* In3Al4AsBi6 (R3m): DFT (r2SCAN) volume per atom 33.4 A^3/atom